Simulation summary

Task: estimate the DFT (r2SCAN) result for Ag1 Cu3 La2 in #25.
Answer: resistivity at 300 K 25.0 μΩ cm

Task: estimate the DFT (r2SCAN) result for B2 La1 Ni2 in #15.
Answer: resistivity at 300 K 56.3 μΩ cm

Q: What does DFT (PBEsol) give for ScAuSn in P63mc (remark: doubtful)?
A: The resistivity at 300 K is 45.5 μΩ cm.

Q: What does DFT (PBEsol) give for Nb3Mo2Ru in P4/mmm?
A: The resistivity at 300 K is 14.8 μΩ cm.

Task: estimate the DFT (PBEsol) result for C1 Hf2 Mg1 in #166.
Answer: resistivity at 300 K 25.4 μΩ cm

Q: What does DFT (r2SCAN) give for Au2 Mo1 Ti5 in #115?
A: The resistivity at 300 K is 54.2 μΩ cm.

Q: What does DFT (r2SCAN) give for Ca1 P3 Rh4 in #123?
A: The resistivity at 300 K is 21.1 μΩ cm.

Q: What does DFT (PBEsol) give for Ag1 Zn1 Zr1 in #129?
A: The resistivity at 300 K is 31.5 μΩ cm.

Task: estimate the DFT (r2SCAN) result for Al3 Pd2 Y1 in #191 (constrained to the YCu2Al3 lattice).
Answer: resistivity at 300 K 13.6 μΩ cm

Q: What does DFT (r2SCAN) give for Mo3 Sb2 V3 in #155?
A: The resistivity at 300 K is 31.5 μΩ cm.

Task: estimate the DFT (r2SCAN) result for AgTi4SnC2 in P-6m2 (on the lattice of MgTi4SnC2).
Answer: resistivity at 300 K 42.0 μΩ cm

Q: What does DFT (r2SCAN) give for TaTiGe2Si2 in C2/m?
A: The resistivity at 300 K is 19.4 μΩ cm.

Task: estimate the DFT (r2SCAN) result for Mo2 Sb1 Ti1 in #131.
Answer: resistivity at 300 K 27.6 μΩ cm

Q: What does DFT (PBEsol) give for Ta1 W1 in #35?
A: The resistivity at 300 K is 8.4 μΩ cm.

Q: What does DFT (r2SCAN) give for Ca2 Cu1 Pd3 in #166?
A: The resistivity at 300 K is 10.0 μΩ cm.

Q: What does DFT (r2SCAN) give for Al5 Ir1 La1 in #123?
A: The resistivity at 300 K is 14.0 μΩ cm.